Calculated properties

Within DFT-HSE06, the H_i-Sn_Ga complex in alpha-GaN (charge +1, spin 1/2, about Cs symmetry, nucleus: N with 3 Ga at 1.95 to 1.96 Å and 1 Sn at 2.07 Å, 2.07 Å from the atom with the most spin, mean of 2 alike) (remark: this charge is never the stable one) is found to have an isotropic ¹⁴N hyperfine coupling a of 27.5 MHz, an axial ¹⁴N hyperfine coupling b (A∥ = a + 2b) of 5.08 MHz, a quadrupole coupling eQVzz/h of ¹⁴N of 0.63 MHz, a field-gradient asymmetry η of 0.18, a net spin on the atom (in its Voronoi cell) of 0.099 electrons and a net s spin on the atom (in its PAW sphere) of 0.010 electrons.

The v_N-Hf_Al complex in w-AlN (charge +1, spin 1/2, about Cs symmetry, nucleus: N with 4 Al at 1.87 to 1.90 Å, 3.61 Å from the atom with the most spin, mean of 2 alike) was studied in r2SCAN on HSE06 geometries (remark: in a test radical the isotropic part was over 25% off the all-electron value), where its isotropic ¹⁴N hyperfine coupling a equals 19.5 MHz and its axial ¹⁴N hyperfine coupling b (A∥ = a + 2b) equals 3.02 MHz.

Within DFT-HSE06, Be on B's site next to Be on B's site in BN in F-43m (charge -1, spin 1/2, about C2v symmetry, nucleus: N with 4 B at 1.55 to 1.57 Å, 2.47 Å from the atom with the most spin, mean of 4 alike) is found to have an isotropic ¹⁴N hyperfine coupling a of 2.11 MHz, an axial ¹⁴N hyperfine coupling b (A∥ = a + 2b) of 1.95 MHz, a quadrupole coupling eQVzz/h of ¹⁴N of 0.26 MHz, a field-gradient asymmetry η of 0.77, a net spin on the atom (in its Voronoi cell) of 0.029 electrons and a net s spin on the atom (in its PAW sphere) of 0.001 electrons.

A Cd_Si center in beta-Si3N4 (charge 0, spin 1, about Cs symmetry, nucleus: N with 2 Si at 1.64 to 1.66 Å and 1 Cd at 2.03 Å, 3.41 Å from the atom with the most spin, mean of 2 alike) was studied in r2SCAN on HSE06 geometries (remark: in a test radical the isotropic part was over 25% off the all-electron value), where its isotropic ¹⁴N hyperfine coupling a equals 2.27 MHz and its axial ¹⁴N hyperfine coupling b (A∥ = a + 2b) equals 1.73 MHz.